First-principles data

| crystal | functional | remark | result |
|---|---|---|---|
| Fm3̄m SrCl₂ (110) on Pca2₁ ZrO₂ (110), fit 4 | r²SCAN+rVV10 | - | ideal work of separation 0.985 J m-2; smallest cross-interface atomic separation 2.40 Å; interface dipole 0.112 eV |
| Pm3̄m ScRh₃ (100) on Fm3̄m CaS (100) | r²SCAN+rVV10 | this method failed a lab check: work of separation | ideal work of separation 1.91 J m-2 |
| I4̄2m Zr₃GeO₈ (001) on I4/mmm SrO₂ (001) | r²SCAN+rVV10 | - | ideal work of separation 1.05 J m-2; smallest cross-interface atomic separation 2.49 Å; interface dipole 0.910 eV |
| Fm-3m RbBr(100) on Pa-3 MgTe2(100) | r²SCAN+rVV10 | - | ideal work of separation 0.231 J m-2; smallest cross-interface atomic separation 3.60 Å; interface dipole -0.796 eV |
| Fm3̄m NaBr (100) on Pm3̄m CsPbBr₃ (100) | r²SCAN+rVV10 | - | ideal work of separation 0.373 J m-2; smallest cross-interface atomic separation 3.07 Å; interface dipole -0.177 eV |
| Pm-3m TbHg(110) on Fdd2 Ba3P4(100) | r²SCAN+rVV10 | this method failed a lab check: work of separation | ideal work of separation 1.45 J m-2 |
| P4/nmm BiOCl (001) on P2₁/m Bi₂In₄S₉ (100) | r²SCAN+rVV10 | - | ideal work of separation 0.197 J m-2; smallest cross-interface atomic separation 3.06 Å; interface dipole -0.549 eV |
| Pnma CaZrO₃ (010) on F4̄3m SiGe (110), fit 2 | r²SCAN+rVV10 | - | ideal work of separation 1.42 J m-2; smallest cross-interface atomic separation 1.70 Å; interface dipole -1.75 eV |
| R3̄m RbSmO₂ (101̄4) on F4̄3m YNiSb (110) | r²SCAN+rVV10 | - | ideal work of separation 0.928 J m-2; smallest cross-interface atomic separation 1.97 Å; interface dipole -2.62 eV |
| I4/mcm CoSn₂ (101) on R3̄ In₆WO₁₂ (123̄1̄) | r²SCAN+rVV10 | this method failed a lab check: work of separation | ideal work of separation 1.01 J m-2 |
| C2/c LuNbO₄ (010) on P4₂/nmc HfO₂ (001) | r²SCAN+rVV10 | - | ideal work of separation 2.98 J m-2; smallest cross-interface atomic separation 2.29 Å; interface dipole -0.311 eV |
| Fm3̄m NaF (100) on P2₁/c La₂SiO₅ (010) | r²SCAN+rVV10 | - | ideal work of separation 0.582 J m-2; smallest cross-interface atomic separation 2.18 Å; interface dipole -1.05 eV |
| P6₃/mmc RhTe (101̄0) on F4̄3m BeS (110) | r²SCAN+rVV10 | this method failed a lab check: work of separation | ideal work of separation 0.215 J m-2 |
| P63/mmc Ti(0001) on P63mc AlN(10-10) | r²SCAN+rVV10 | this method failed a lab check: work of separation | ideal work of separation 3.10 J m-2 |
| Pnma MoO₃ (100) on C2/m AlNbO₄ (001) | r²SCAN+rVV10 | - | ideal work of separation 0.332 J m-2; smallest cross-interface atomic separation 2.21 Å; interface dipole -0.389 eV |
| P4/nmm BiOBr (001) on P6₃/mmc WS₂ (0001) | r²SCAN+rVV10 | - | ideal work of separation 0.267 J m-2; smallest cross-interface atomic separation 3.56 Å; interface dipole 0.00674 eV |
| R3̄ CaSnF₆ (011̄2) on P6₃/mmc InGaO₃ (0001) | r²SCAN+rVV10 | - | ideal work of separation 0.660 J m-2; smallest cross-interface atomic separation 2.01 Å; interface dipole -1.04 eV |
| Fm3̄m PbF₂ (110) on P2/c ScNbO₄ (110) | r²SCAN+rVV10 | - | ideal work of separation 0.932 J m-2; smallest cross-interface atomic separation 2.06 Å; interface dipole -0.817 eV |
| Fm-3m BaS(100) on P21/c TaON(11-1) | r²SCAN+rVV10 | - | ideal work of separation 0.676 J m-2; smallest cross-interface atomic separation 2.60 Å; interface dipole -1.64 eV |
| P2₁/m Pt₆Si₅ (001) on Fm3̄m LiCl (100) | r²SCAN+rVV10 | this method failed a lab check: work of separation | ideal work of separation 0.391 J m-2 |
| Pm3̄m BaZrO₃ (100) on Fd3̄m Si (110), fit 2 | r²SCAN+rVV10 | - | ideal work of separation 1.07 J m-2; smallest cross-interface atomic separation 1.66 Å; interface dipole -1.41 eV |
| Fm3̄m Ag (111) on P6₃mc GaN (112̄0) | r²SCAN+rVV10 | this method failed a lab check: work of separation | ideal work of separation 1.28 J m-2 |
| P4₂/mnm MgF₂ (100) on I4̄2d AgInTe₂ (110) | r²SCAN+rVV10 | - | ideal work of separation 0.351 J m-2; smallest cross-interface atomic separation 2.31 Å; interface dipole 0.277 eV |
| F-43m CuI(110) on F-43m NbFeSb(110) | r²SCAN+rVV10 | - | ideal work of separation 1.70 J m-2; smallest cross-interface atomic separation 2.56 Å; interface dipole 0.308 eV |